| crystal | symmetry | case | functional | result |
|---|---|---|---|---|
| AuGaS2 | R-3m | 600 K | r²SCAN | lattice thermal conductivity 3.4 W/(m K); isotopically pure lattice thermal conductivity 3.4 W/(m K); lattice thermal conductivity in 100 nm grains 2.4 W/(m K); lattice thermal diffusivity 1.7 mm²/s; isochoric heat capacity 2.00 MJ/(m³ K); heat capacity weighted anharmonic linewidth percent of frequency 6.0 |
| Ba2Ca2BiAsO | I4mm | at 600 K | r2SCAN+rVV10 | lattice thermal conductivity 1.3 W/(m K); isotopically pure lattice thermal conductivity 1.3 W/(m K); lattice thermal conductivity in 100 nm grains 1.0 W/(m K); lattice thermal diffusivity 0.94 mm²/s; isochoric heat capacity 1.42 MJ/(m³ K); heat capacity weighted anharmonic linewidth percent of frequency 6.7 |
| FeGa2Se4 | P-42m | 600 K | r²SCAN | lattice thermal conductivity (a) 5.5 W/(m K); lattice thermal conductivity (b) 5.5 W/(m K); lattice thermal conductivity (c) 4.4 W/(m K) |
| NdBO3 | P-1 | at 600 K | r²SCAN | lattice thermal conductivity 1.5 W/(m K); isotopically pure lattice thermal conductivity 1.5 W/(m K); lattice thermal conductivity in 100 nm grains 1.4 W/(m K); lattice thermal diffusivity 0.51 mm²/s; isochoric heat capacity 2.91 MJ/(m³ K); heat capacity weighted anharmonic linewidth percent of frequency 6.1 |